Calculated properties

According to r2SCAN+rVV10, the reaction Si-N + H2O → Si-OH + H-N of one molecule with one Si-N bond in amorphous SiBCN with 8% H (modelled as Si28B24N54C8H10) (at one 1.71 Å bond picked as typical, with the attacked Si bonded to 3 N and 1 C, and the leaving N to 1 H and 2 Si at angles of 114° and 128° to the bond) (remark: the glass is a bond-switching model; this glass's gap and easiest reactions may be those of defects; the attacked bond doesn't fully break) has a zero-point correction to E_TS, with the free gas and the empty glass as reference of 0.01 eV and a zero-point energy correction to the reaction energy (relative to the free gas and the empty glass) of 0.14 eV. According to r2SCAN+rVV10, the reaction Ga-O + H2 → Ga-H + H-O of one molecule with one Ga-O bond in non-crystalline InGaZnO4 (at one 1.86 Å bond picked as typical, with the attacked Ga bonded to 4 O, and the leaving O to 2 Ga, 1 Zn and 1 In at angles of 83°, 98° and 116° to the bond) (remark: a learned potential made the glass; other bonds change too; reducing the cations instead may be far more favourable; the attacked bond doesn't fully break) has a zero-point correction to E_TS, with the free gas and the empty glass as reference of 0.13 eV and a zero-point energy correction to the reaction energy (relative to the free gas and the empty glass) of 0.23 eV. According to r2SCAN+rVV10, the reaction Si-O + HCl → Si-Cl + H-O of one molecule with one Si-O bond in SiO2 (amorphous, Si:OH = 6:1, model formula Si36O75H6) (for one representative 1.59 Å Si–O bond, attacked Si coordinated by 4 O, leaving O by 2 Si, Si–O–Si angle 172°) (remark: the glass is a bond-switching model; the attacked bond doesn't fully break) has a zero-point correction to E_TS, with the free gas and the empty glass as reference of 0.13 eV and a zero-point energy correction to the reaction energy (relative to the free gas and the empty glass) of 0.15 eV. According to r2SCAN+rVV10, the reaction Ta-N + H2O → Ta-OH + H-N of one molecule with one Ta-N bond in amorphous Ta3N5 (at one 2.06 Å bond picked for a low transition state, with the attacked Ta bonded to 6 N, and the leaving N to 3 Ta at angles of 103° and 119° to the bond) (remark: a learned potential made the glass; other bonds change too; the attacked bond doesn't fully break) has a zero-point correction to E_TS, with the free gas and the empty glass as reference of -0.02 eV and a zero-point energy correction to the reaction energy (relative to the free gas and the empty glass) of 0.09 eV. At the r2SCAN+rVV10 level, the reaction Si-Si + HF → Si-F + H-Si of one molecule with one Si-Si bond in hydrogenated silicon-rich silicon nitride (SRN, a-SiN:H, H atomic fraction 13%) represented by Si52N56H16 (cleaving one typical 2.34 Å bond, attacked Si center with 3 N and 1 Si ligands, leaving Si with 3 N and 1 Si, angles to the bond at the leaving atom 94°, 101° and 129°) (remark: the glass is a bond-switching model; other bonds change too; the highest of 2 saddles) shows a zero-point correction to E_TS, with the free gas and the empty glass as reference of -0.04 eV. According to r2SCAN+rVV10, the reaction Si-O + H2O → Si-OH + H-O of one molecule with one Si-O bond in non-crystalline Si2N2O (single site chosen for a low-energy transition state: bond length 1.63 Å, Si under attack with 3 O and 1 N neighbors, departing O with 2 Si neighbors and a bond angle of 120°) (remark: a learned potential made the glass; the attacked bond doesn't fully break) has a zero-point correction to E_TS, with the free gas and the empty glass as reference of 0.00 eV and a zero-point energy correction to the reaction energy (relative to the free gas and the empty glass) of 0.12 eV. According to r2SCAN+rVV10, the reaction SiH2(g) + Cl* → SiH2Cl* (insertion in a surface bond) at a surface Si atom on Cl-terminated Si(110) (1.25 nm² surface cell) (remark: a structure isn't fully relaxed; includes the strain of a crowded layer) has a ΔE_ZPE of the TS with respect to the separated reactants of 0.10 eV, a ZPE(adsorbed state before reaction) − ZPE(separated reactants) of 0.08 eV and a zero-point energy correction to the reaction energy from the separated reactants to the product of 0.18 eV. At the r2SCAN+rVV10 level, the reaction AsH3(g) → AsH2* + H* (dissociative adsorption) at the two atoms of one dimer (bare Si and bare Si) on clean silicon (001) 2×1 surface with one phosphorus atom just beneath the site (2.36 nm² surface cell) shows a ΔE_ZPE of the TS with respect to the separated reactants of 0.00 eV and a zero-point energy correction to the reaction energy from the separated reactants to the product of 0.07 eV. At the r2SCAN+rVV10 level, the reaction Si-O + NH3 → Si-NH2 + H-O of one molecule with one Si-O bond in organosilicate glass (SiCOH) with CH2 as a quarter of its bridges (modelled as Si32C16O48H32) (at one 1.64 Å bond picked as typical, with the attacked Si bonded to 2 O and 2 C, and the leaving O to 2 Si at an angle of 131° to the bond) (remark: the glass is a bond-switching model; rough, as the saddle's unstable mode wasn't resolved) shows a zero-point correction to E_TS, with the free gas and the empty glass as reference of 0.06 eV. At the r2SCAN+rVV10 level, the reaction B-N + H2 → B-H + H-N of one molecule with one B-N bond in non-crystalline sp² BN (for cleavage of one 1.48 Å bond selected for a low transition-state energy, where the attacked B has 3 N neighbors and the departing N has 3 B neighbors, with angles of 102° and 143° to the bond at that N) (remark: the glass is a bond-switching model; the highest of 3 saddles; the H passes by way of another atom) shows a zero-point correction to E_TS, with the free gas and the empty glass as reference of 0.14 eV. At the r2SCAN+rVV10 level, the reaction Si-N + NH3 → Si-NH2 + H-N of one molecule with one Si-N bond in amorphous Si40O40N18C10H14 cell representing SiOCN with 11 at.% H (for one 1.8 Å Si–N bond chosen for a low-energy transition state, attacked Si bonded to 1 O, 2 N and 1 C, leaving N bonded to 3 Si at 111° and 131° to that bond) (remark: the glass is a bond-switching model; rough, as the saddle's unstable mode wasn't resolved) shows a zero-point correction to E_TS, with the free gas and the empty glass as reference of 0.13 eV. At the r2SCAN+rVV10 level, the reaction Si-H + H2O → Si-OH + H2 of one molecule with one Si-H bond in amorphous SiCN:H with a hydrogen content of 39 at.% (simulation cell Si36N22C28H54) (at one 1.49 Å Si–H bond selected for a low transition-state energy, attacked Si coordinated by 1 H, 2 N and 1 C, leaving H by 1 Si) (remark: the glass is a bond-switching model; other bonds change too; rough, as the saddle's unstable mode wasn't resolved) shows a zero-point correction to E_TS, with the free gas and the empty glass as reference of -0.04 eV. At the r2SCAN+rVV10 level, the ligand transfer O* + NbF5 → O-NbF4* + F*, which hands F to a top Cu atom (originally bonded to 1 O) on clean Cu2O(111) (1.24 nm² surface cell) shows a ZPVE correction to the saddle-point energy relative to isolated reactants of -0.01 eV and a zero-point energy correction to the reaction energy, from separated reactants to product of -0.02 eV. According to r2SCAN+rVV10, the reaction Hf-O + NH3 → Hf-NH2 + H-O of one molecule with one Hf-O bond in non-crystalline HfSiO4 (attack on the Hf of an HfO6 unit at one 1.93 Å bond chosen for a low saddle point, leaving O shared by 2 Hf with a bridging angle of 144°) (remark: a learned potential made the glass; other bonds change too; the attacked bond doesn't fully break) has a zero-point correction to E_TS, with the free gas and the empty glass as reference of 0.00 eV and a zero-point energy correction to the reaction energy (relative to the free gas and the empty glass) of 0.10 eV. At the r2SCAN+rVV10 level, the etch step (*O)3SiF + HCl(g) + H2O(g) → (*O)2SiClF + *OH + H2O(g) (HCl breaking the Si-O back bond, with H2O as the proton's relay) on α-cristobalite SiO2(101) slab terminated by 4.9 single Si–OH groups per nm² of surface (1.63 nm² surface cell) shows a ΔE_ZPE of the transition state vs. separated reactants of 0.21 eV, a ZPE contribution to E_coads of both molecules before reaction of 0.15 eV and a zero-point contribution to ΔE_rxn from separated reactants to separated products of 0.13 eV. According to r2SCAN+rVV10, the reaction O-H* + Ru(EtCp)2 → O-Ru(EtCp)* + EtCpH (Ru(EtCp)2 = bis(ethylcyclopentadienyl)ruthenium) on β-Si3N4(0001) with 6.0 OH/nm² and 6.0 NH/nm² (1.50 nm² supercell) (remark: the slab has a lower form) has a zero-point energy difference between the transition state and the separated reactants of 0.00 eV. According to r2SCAN+rVV10, the reaction Si-N + CH3OH → Si-OCH3 + H-N of one molecule with one Si-N bond in a-SiN:H with 20 at.% H (Si44N62H26 model) (attack at the Si of one SiN4 unit, 1.76 Å bond taken as typical, leaving N shared by 3 Si at 120° and 122° to this bond) (remark: the glass is a bond-switching model; the highest of 2 saddles; rough, as the saddle's unstable mode wasn't resolved; the attacked bond doesn't fully break; includes a lasting rearrangement of the glass; a higher saddle may lie on the way) has a zero-point correction to E_TS, with the free gas and the empty glass as reference of 0.11 eV. According to r2SCAN+rVV10, the reaction Si-C + H2 → Si-H + H-C of one molecule with one Si-C bond in hydrogenated amorphous silicon carbide (SiC:H) with 42% H (modelled as Si40C44H60) (at one 1.88 Å bond picked as typical, with the attacked Si bonded to 4 C, and the leaving C to 2 H and 2 Si at angles of 107°, 108° and 111° to the bond) (remark: the glass is a bond-switching model; other bonds change too) has a zero-point correction to E_TS, with the free gas and the empty glass as reference of 0.12 eV. According to r2SCAN+rVV10, the reaction O-H* + Ru(EtCp)2 → O-Ru(EtCp)* + EtCpH (Ru(EtCp)2 = bis(ethylcyclopentadienyl)ruthenium) on TiN(111) covered by a complete O layer continuing the N sublattice, with H on one third of the O atoms (0.93 nm² supercell) (remark: crowded by its periodic images; the saddle covers only part of the step) has a zero-point energy difference between the transition state and the separated reactants of -0.03 eV. According to r2SCAN+rVV10, the reaction Si-C + NH3 → Si-NH2 + H-C of one molecule with one Si-C bond in amorphous SiOC (9 at.% C, no H, modeled as Si42C10O64) (reaction at Si having 2 Si–O and 2 Si–C bonds, cleaving a representative 1.89 Å bond to C that is 4-fold coordinated by Si at 84°, 103° and 112° to the cleaved bond) (remark: the glass is a bond-switching model) has a zero-point correction to E_TS, with the free gas and the empty glass as reference of 0.01 eV. At the r2SCAN+rVV10 level, the reaction O-H* + MoO2Cl2 → O-MoO2Cl* + HCl (first ligand exchange) on hydroxylated bixbyite In2O3(111) (3.4 bridging OH nm⁻²) (1.78 nm² surface cell) shows a ΔE_ZPE of the TS with respect to the separated reactants of -0.08 eV and a zero-point vibrational energy (ZPVE) correction to the reaction energy between separated reactants and separated products of -0.10 eV. At the r2SCAN+rVV10 level, the reaction Mg-O + HF → Mg-F + H-O of one molecule with one Mg-O bond in non-crystalline MgSiO3 (at one 3.05 Å bond picked as typical, with the attacked Mg bonded to 5 O, and the leaving O to 2 Si at angles of 77° and 149° to the bond) (remark: a learned potential made the glass; other bonds change too; the attacked bond doesn't fully break; counted from a lower form of the glass) shows a zero-point correction to E_TS, with the free gas and the empty glass as reference of 0.08 eV and a zero-point energy correction to the reaction energy (relative to the free gas and the empty glass) of 0.10 eV. According to r2SCAN+rVV10, the reaction Si-O + NH3 → Si-NH2 + H-O of one molecule with one Si-O bond in amorphous Al2SiO5 (at one 1.6 Å bond picked for a low product, with the attacked Si bonded to 4 O, and the leaving O to 1 Si and 1 Al at an angle of 156° to the bond) (remark: a learned potential made the glass; other bonds change too; the highest of 3 saddles; rough, as the saddle's unstable mode wasn't resolved; a higher saddle may lie on the way) has a zero-point correction to E_TS, with the free gas and the empty glass as reference of 0.14 eV. At the r2SCAN+rVV10 level, the reaction Si-N + NH3 → Si-NH2 + H-N of one molecule with one Si-N bond in amorphous SiCN:H with a hydrogen content of 21 at.% (simulation cell Si46N32C26H28) (one representative scissile bond of 1.81 Å making angles of 113° and 121° at N, first shells: 3 N and 1 C around the attacked Si, 3 Si around the leaving N) (remark: the glass is a bond-switching model; other bonds change too; this glass's gap and easiest reactions may be those of defects; rough, as the saddle's unstable mode wasn't resolved; the search may have missed a lower form) shows a zero-point correction to E_TS, with the free gas and the empty glass as reference of 0.10 eV. At the r2SCAN+rVV10 level, the reaction Si-O + H2O → Si-OH + H-O of one molecule with one Si-O bond in non-crystalline La2Si2O7 (one scissile bond (1.59 Å, chosen for a low TS), attacked Si center bound to 4 O, leaving-group O to 1 Si and 2 La at 105° and 141° to the scissile bond) (remark: a learned potential made the glass; other bonds change too; rough, as the saddle's unstable mode wasn't resolved; the attacked bond doesn't fully break; a higher saddle may lie on the way) shows a zero-point correction to E_TS, with the free gas and the empty glass as reference of 0.09 eV. According to r2SCAN+rVV10, the reaction Al-O + H2O → Al-OH + H-O of one molecule with one Al-O bond in non-crystalline Al2O3 (for cleavage of one 1.72 Å bond selected for a low transition-state energy, where the attacked Al has 4 O neighbors and the departing O has 3 Al neighbors, with angles of 127° and 148° to the bond at that O) (remark: a learned potential made the glass; other bonds change too; the attacked bond doesn't fully break; includes a lasting rearrangement of the glass; a higher saddle may lie on the way) has a zero-point correction to E_TS, with the free gas and the empty glass as reference of 0.04 eV. At the r2SCAN+rVV10 level, the reaction C6H17N2Si* + H2O → SiMe2(NMe2)2 + OH* at a full inhibitor layer of bis(dimethylamino)dimethylsilane (bound by SiMe2(NMe2)2 → SiC6H17N2* + ½ H2; 1.9 per nm²) on clean ruthenium (0001) surface (1.57 nm² supercell) (remark: the reference surface relaxed to a lower form) shows a zero-point energy difference between the transition state and the separated reactants of -0.08 eV. According to r2SCAN+rVV10, the reaction Si-Si + HF → Si-F + H-Si of one molecule with one Si-Si bond in amorphous Si44O66 (SiOₓ, x = 1.5) (at one 2.34 Å bond picked as typical, with the attacked Si bonded to 2 O and 2 Si, and the leaving Si to 4 Si at angles of 96°, 97° and 104° to the bond) (remark: the glass is a bond-switching model; other bonds change too) has a zero-point correction to E_TS, with the free gas and the empty glass as reference of -0.06 eV. At the r2SCAN+rVV10 level, the reaction Si-H + H2 → Si-H + H2 of one molecule with one Si-H bond in amorphous hydrogenated silicon with 10 at.% hydrogen content (simulated as H12Si108) (at one 1.49 Å bond picked as typical, with the attacked Si bonded to 1 H and 3 Si, and the leaving H to 1 Si) (remark: a learned potential made the glass; other bonds change too; some cells of the glass have a lower form) shows a zero-point correction to E_TS, with the free gas and the empty glass as reference of 0.04 eV. At the r2SCAN+rVV10 level, the etch step COF2(g) → COF (on 1 Ga and 1 N) + F (on 1 Ga) (COF2 breaking its C-F bond) on clean GaN(10-10) surface (0.99 nm² surface cell) (remark: the saddle covers only a later part of the step) shows a ΔE_ZPE of the transition state vs. separated reactants of 0.02 eV. At the r2SCAN+rVV10 level, the reaction Ta-O + NH3 → Ta-NH2 + H-O of one molecule with one Ta-O bond in non-crystalline Ta2O5 (attack on the Ta of an TaO6 unit at one 2.04 Å bond chosen for a low saddle point, leaving O shared by 2 Ta with a bridging angle of 110°) (remark: a learned potential made the glass; other bonds change too; the attacked bond doesn't fully break) shows a zero-point correction to E_TS, with the free gas and the empty glass as reference of 0.06 eV and a zero-point energy correction to the reaction energy (relative to the free gas and the empty glass) of 0.10 eV. At the r2SCAN+rVV10 level, the reaction Zr-O + H2O → Zr-OH + H-O of one molecule with one Zr-O bond in non-crystalline ZrO2 (attack at the Zr of one ZrO7 unit, 2.05 Å bond taken as typical, leaving O shared by 3 Zr at 98° and 140° to this bond) (remark: a learned potential made the glass; other bonds change too; the attacked bond doesn't fully break) shows a zero-point correction to E_TS, with the free gas and the empty glass as reference of 0.05 eV and a zero-point energy correction to the reaction energy (relative to the free gas and the empty glass) of 0.15 eV.